Simulation summary

Al1 Bi1 O3 (Cmcm) / HSE06 / calculated least direct gap: 3.98 eV / density: 7.42 g/cm³ / energy above competing phases: 326 meV/atom [experimental value: Al1 Bi1 O3 (perovskite, R3c): density 8.201 g/cm³ (from unit-cell volume)]
B3 Ca4 Na1 O9 (Ama2) / HSE06 / calculated least direct gap: 5.91 eV
Li2 Sn2 Te3 (R$\bar{3}$m) / HSE06 / calculated band gap: 1.03 eV
Mg1 Rh1 Y2 (Fm$\bar{3}$m) / r2SCAN / volume: 22.8 Å³ per atom
Au1 N1 Ta2 (P$\bar{6}$m2) / r2SCAN / volume: 14.2 Å³ per atom
La2 Li1 O6 Ta1 (R$\bar{3}$) / HSE06 / calculated least direct gap: 5.86 eV / density: 7.36 g/cm³ / energy above competing phases: 35 meV/atom
NiGa2Se4 (I4/m) / r2SCAN+rVV10 / net magnetic moment: 0.00 μB per atom
PbCd(CO3)2 (R-3) / r2SCAN / electronic permittivity by r2SCAN: 3.43
NiAs-type BaO (P63/mmc) / HSE06 / energy above competing phases: 23 meV/atom
LiIn2PS2 (P-4m2) / r2SCAN+rVV10 / volume: 23.4 Å³ per atom
Cs2CuAs (Cmcm) / r2SCAN / volume: 35.0 Å³ per atom
Bi1 C2 Li1 O6 (P2$_{1}$/m) / DD-r2SCANH with spin-orbit coupling / excess of the least direct gap over the band gap by DD-r2SCANH: 0.00 eV
Be1 La1 Pd3 (Pm$\bar{3}$m) / PBEsol / formation energy: -0.62 eV per atom
C1 Mg3 Ti1 (P4/mmm) / r2SCAN / width of the hyperbolic range of photon energy: 0.00 eV / chroma C*: 2 / lightness L*: 88 / redness a*: -2 / yellowness b*: -2 / least plasma energy over polarisations: 3.57 eV
L21 Au$_{2}$ZrIn / r2SCAN / formation energy: -0.53 eV per atom
tantalum tetratelluride (P4/mcc) / r2SCAN, for the best-conducting or the mean polarisation / energy of the lowest plasmon for the best-conducting or the mean polarisation: 0.93 eV
AgIr2S4 (Fd-3m) / PBEsol / volume: 18.1 Å³ per atom
Al7 Os3 Si2 Y2 (Cmcm) / a learned potential, quasi-harmonic to first order, on a structure that the potential relaxed and DFT didn't / thermal expansion along c at 300 K by a learned potential: 7.0 10⁻⁶/K
As1 C1 Nb1 Zr1 (P$\bar{3}$m1) / r2SCAN / density: 7.34 g/cm³ / energy above competing phases: 16 meV/atom / cohesive energy: 6.62 eV/atom / states at Fermi level: 0.18 per eV per atom
Ag1 Al1 Cd2 Te4 (I$\bar{4}$2m) / DD-r2SCANH with spin-orbit coupling / excess of the least direct gap over the band gap by DD-r2SCANH: 0.00 eV
KNaZn2As2 (P-3m1) / r2SCAN / density: 3.98 g/cm³ / energy above competing phases: -1 meV/atom / cohesive energy: 2.34 eV/atom
B2 Ba1 Se4 (I422) / r2SCAN / density: 4.53 g/cm³ / energy above competing phases: 16 meV/atom / cohesive energy: 4.36 eV/atom
Cd5 Rh2 (Pbam) / r2SCAN, from the Fermi surface / mean plasma frequency: 3.93 eV
Ag5Ba2YS6 (C2/m) / r2SCAN / mean screening shift of S 2p3/2: 0.48 eV
barium zinc fluoride (Cmc2$_{1}$) / HSE06 / calculated least direct gap: 7.14 eV
Na2Be(CO3)2 (C2) / HSE06 / calculated least direct gap: 7.35 eV
N4 Si2 W1 (R3m) / r2SCAN / net magnetic moment: 0.00 μB per atom
Ca2 Cl7 Li3 (P$\bar{1}$) / r2SCAN+rVV10 / density: 2.14 g/cm³ / energy above competing phases: 49 meV/atom / cohesive energy: 3.96 eV/atom
B1 Br2 Zr2 (P$\bar{3}$m1) / r2SCAN, from the optical spectrum / plasma energy of the free electrons: 3.58 eV
LiSr2CuAs2 (Pmmn) / r2SCAN+rVV10 / formation energy: -1.07 eV per atom
Al1 Tc1 Th1 (Imma) / r2SCAN+rVV10 / volume: 19.7 Å³ per atom
Ag1 Mg1 Pd2 (Fm$\bar{3}$m) / phonons alone in r2SCAN, at 300 K / mean free path of electrons at 300 K in r2SCAN: 47.0 nm